DFT-r2SCAN gives trigonal Nb2 Os1 in P-3m1 a D_calc of 12.68 g/cm3, an average nearest-neighbor distance of 2.749 Å, a lattice constant a of 4.469 Å, a c lattice constant of 2.848 Å and an average nearest-neighbor distance at the 14-coordinate Nb site of 2.958 Å. DFT-PBEsol gives rhombohedral Eu3 Se1 Sn1 Te3 in R3m a D_calc of 6.895 g/cm3, an average nearest-neighbor distance of 3.120 Å, a lattice constant a of 4.445 Å, a c lattice constant of 43.76 Å and an average nearest-neighbor distance at the 6-coordinate Eu site of 3.160 Å. DFT-PBEsol gives RuNiCo6 in Pmm2 a D_calc of 9.917 g/cm3, an average nearest-neighbor distance of 2.435 Å, a lattice constant a of 2.490 Å, a length of lattice vector b of 7.978 Å, a c lattice constant of 4.327 Å and an average nearest-neighbor distance at the 12-coordinate Ni site of 2.493 Å. DFT-r2SCAN gives trigonal Ag1 Bi4 Cu1 In2 in P3m1 a D_calc of 9.342 g/cm3, an average nearest-neighbor distance of 2.931 Å, a lattice constant a of 4.516 Å, a c lattice constant of 12.45 Å and an average nearest-neighbor distance at the 8-coordinate Ag site of 2.970 Å. DFT-r2SCAN gives cubic HgO (mercury monoxide) in Pm-3m a D_calc of 13.45 g/cm3, an average nearest-neighbor distance of 2.590 Å, a lattice constant a of 2.991 Å and an average nearest-neighbor distance at the 8-coordinate Hg site of 2.590 Å. Measurements on HgO (montroydite, orthorhombic, Pnma) find a density of 11.14 g/cm³. DFT-r2SCAN gives tetragonal Ag1 In2 Pt3 in P4/mmm a D_calc of 14.87 g/cm3, an average nearest-neighbor distance of 2.812 Å, a lattice constant a of 3.034 Å and an average nearest-neighbor distance at the 12-coordinate In site of 2.898 Å. DFT-r2SCAN gives SrNiCu4 in P-6m2 a D_calc of 7.267 g/cm3, an average nearest-neighbor distance of 2.561 Å, a lattice constant a of 5.157 Å, a c lattice constant of 3.974 Å and an average nearest-neighbor distance at the 6-coordinate Ni site of 2.475 Å. DFT-PBEsol predicts that Hf2ZrTaO8 in Pmm2 has a D_calc of 5.184 g/cm3, an average nearest-neighbor distance of 1.960 Å, a lattice constant a of 3.989 Å, a length of lattice vector b of 6.332 Å, a c lattice constant of 9.602 Å and an average nearest-neighbor distance at the 5-coordinate Ta site of 1.973 Å. DFT-PBEsol gives cubic Cl6 Cs2 Th1 in Fm-3m a D_calc of 3.861 g/cm3, an average nearest-neighbor distance of 2.910 Å, a lattice constant a of 10.69 Å and an average nearest-neighbor distance at the 6-coordinate Th site of 2.661 Å. DFT-r2SCAN gives cubic Fe1 Ru1 Sn1 Zr1 in F-43m a D_calc of 9.572 g/cm3, an average nearest-neighbor distance of 2.744 Å, a lattice constant a of 6.338 Å and an average nearest-neighbor distance at the 8-coordinate Sn site of 2.744 Å. DFT-HSE06 gives GeAs2O7 in P63/m a D_calc of 4.018 g/cm3, an average nearest-neighbor distance of 1.697 Å, a lattice constant a of 4.975 Å, a c lattice constant of 12.90 Å and an average nearest-neighbor distance at the 6-coordinate Ge site of 1.876 Å. DFT-PBEsol predicts that orthorhombic Bi1 Cu1 Sn1 in Fddd has a D_calc of 9.860 g/cm3, an average nearest-neighbor distance of 2.849 Å, a lattice constant a of 5.563 Å, a length of lattice vector b of 9.514 Å, a c lattice constant of 19.92 Å and an average nearest-neighbor distance at the 10-coordinate Cu site of 2.897 Å.